## the gas-phase dissociative ionization e⁻ + Cu(NEtMe) → Cu⁺ + NEtMe + 2 e⁻
ωB97M-V//ωB97X-D3(BJ) results
remark: not checked against measurements
thermochemical reaction threshold ΔE(0 K): 9.60 eV

## gas-phase dissociative electron attachment e⁻ + GaMeBr → GaBr⁻ + CH3
ωB97M-V//ωB97X-D3(BJ) results
remark: not checked against measurements
thermochemical reaction threshold ΔE(0 K): 0.55 eV

## the gas-phase dissociative electron attachment e⁻ + GeHF2 → GeHF⁻ + F
r²SCAN-D4//ωB97X-D3(BJ) results
remark: not checked against measurements
thermochemical reaction threshold ΔE(0 K): 2.94 eV

## the gas-phase dissociative electron attachment e⁻ + IrCl(NH2) → Ir(NH2) + Cl⁻
PBE0-D3(BJ)//ωB97X-D3(BJ) results
remark: not checked against measurements; a ground state's spin is unsure
thermochemical reaction threshold ΔE(0 K): 0.40 eV

## the gas-phase dissociative electron attachment e⁻ + Si(SiH3)2 → Si(SiH3)⁻ + SiH3
ωB97M-V//ωB97X-D3(BJ) results
remark: not checked against measurements
thermochemical reaction threshold ΔE(0 K): 1.09 eV

## ion-pair production in the gas phase (e + RhOBr<sub>2</sub> → RhOBr⁺ + Br⁻ + e)
CCSD(T)//ωB97X-D3(BJ) results
remark: not checked against measurements; some of this molecule's thresholds have a large triples correction; a ground state's spin is unsure
thermochemical reaction threshold ΔE(0 K): 8.96 eV

## the gas-phase dissociative electron attachment e⁻ + Nb(NtBu)(OH)3 → Nb(OH)3 + NtBu⁻
PBE0-D3(BJ)//ωB97X-D3(BJ) results
remark: not checked against measurements; a ground state's spin is unsure
thermochemical reaction threshold ΔE(0 K): 5.53 eV

## dissociative electron attachment to gas-phase AlF<sub>2</sub>I yielding AlF<sub>2</sub>⁻ + I
r²SCAN-D4//ωB97X-D3(BJ) results
remark: not checked against measurements
thermochemical reaction threshold ΔE(0 K): 1.63 eV

## process e⁻ + Rh(O<sub>2</sub>CH)<sub>3</sub> → Rh(O<sub>2</sub>CH)<sub>2</sub> + O<sub>2</sub>CH⁻ (dissociative attachment, gas phase)
B2GP-PLYP-D3(BJ)//ωB97X-D3(BJ) results
remark: not checked against measurements
thermochemical reaction threshold ΔE(0 K): -0.47 eV

## dissociative electron attachment to gas-phase PCl<sub>2</sub>Br yielding PCl<sub>2</sub>⁻ + Br
ωB97M-V//ωB97X-D3(BJ) results
remark: not checked against measurements
thermochemical reaction threshold ΔE(0 K): 0.95 eV

## gas-phase dissociative ionization e⁻ + SiH(NHMe) → Si(NHMe)⁺ + H + 2 e⁻
CCSD(T)//ωB97X-D3(BJ) results
remark: not checked against measurements
thermochemical reaction threshold ΔE(0 K): 9.84 eV

## the gas-phase ion-pair formation e⁻ + ZnMe(hmds) → Zn(hmds)⁺ + CH3⁻ + e⁻, hmds: bis(trimethylsilyl)amido
B2GP-PLYP-D3(BJ)//ωB97X-D3(BJ) results
remark: not checked against measurements
thermochemical reaction threshold ΔE(0 K): 10.59 eV

## the gas-phase dissociative electron attachment e⁻ + Rh(NH2)(chd) → Rh(chd) + NH2⁻, chd: 1,3-cyclohexadiene
B2GP-PLYP-D3(BJ)//ωB97X-D3(BJ) results
remark: not checked against measurements
thermochemical reaction threshold ΔE(0 K): 3.14 eV

## the gas-phase ion-pair formation e⁻ + GeH2(PMe3) → GeH2⁻ + PMe3⁺ + e⁻
CCSD(T)//ωB97X-D3(BJ) results
remark: not checked against measurements
thermochemical reaction threshold ΔE(0 K): 8.21 eV

## the gas-phase dissociative electron attachment e⁻ + HfOI → HfO⁻ + I
ωB97M-V//ωB97X-D3(BJ) results
remark: not checked against measurements; includes a large, rough spin-orbit shift
thermochemical reaction threshold ΔE(0 K): 2.08 eV

## gas-phase dissociative electron attachment e⁻ + i-C3F7OCH3 → CF3CF(O)CF3 + CH3⁻, parent molecule: heptafluoroisopropyl methyl ether
r²SCAN-D4//ωB97X-D3(BJ) results
remark: not checked against measurements
thermochemical reaction threshold ΔE(0 K): 3.40 eV

## gas-phase DI channel e⁻ + IrH<sub>2</sub>Cl<sub>2</sub> → 2e⁻ + IrH<sub>2</sub>Cl⁺ + Cl
B2GP-PLYP-D3(BJ)//ωB97X-D3(BJ) results
remark: not checked against measurements
thermochemical reaction threshold ΔE(0 K): 12.46 eV

## gas-phase dissociative ionization e⁻ + HfMe(NMe2) → Hf(NMe2)⁺ + CH3 + 2 e⁻
r²SCAN-D4//ωB97X-D3(BJ) results
remark: not checked against measurements; the spin-orbit correction may lower a closed shell slightly too much
thermochemical reaction threshold ΔE(0 K): 8.83 eV

## loss of O⁻ from TeOF on gas-phase electron attachment to leave neutral TeF
PBE0-D3(BJ)//ωB97X-D3(BJ) results
remark: not checked against measurements
thermochemical reaction threshold ΔE(0 K): 2.49 eV

## the gas-phase dissociative ionization e⁻ + RuF2(OH) → RuF(OH) + F⁺ + 2 e⁻
CCSD(T)//ωB97X-D3(BJ) results
remark: not checked against measurements
thermochemical reaction threshold ΔE(0 K): 20.81 eV

## gas-phase ion-pair formation e⁻ + Ir(Me-amd)(C2H4)2 → Ir(C2H4)2⁺ + Me-amd⁻ + e⁻, Me-amd: N,N'-dimethylacetamidinato
B2GP-PLYP-D3(BJ)//ωB97X-D3(BJ) results
remark: not checked against measurements; a ground state's spin is unsure
thermochemical reaction threshold ΔE(0 K): 9.45 eV

## gas-phase DI channel e⁻ + ZrCl<sub>3</sub>(NH<sub>2</sub>) → 2e⁻ + ZrCl<sub>2</sub>(NH<sub>2</sub>)⁺ + Cl
PBE0-D3(BJ)//ωB97X-D3(BJ) results
remark: not checked against measurements
thermochemical reaction threshold ΔE(0 K): 12.03 eV

## the gas-phase ion-pair formation e⁻ + SnCl3(NH2) → SnCl3⁻ + NH2⁺ + e⁻
B2GP-PLYP-D3(BJ)//ωB97X-D3(BJ) results
remark: not checked against measurements
thermochemical reaction threshold ΔE(0 K): 9.93 eV

## the gas-phase ion-pair formation e⁻ + TaCl(OEt) → TaCl⁻ + OEt⁺ (rearranged) + e⁻
B2GP-PLYP-D3(BJ)//ωB97X-D3(BJ) results
remark: not checked against measurements; a ground state's spin is unsure
thermochemical reaction threshold ΔE(0 K): 10.73 eV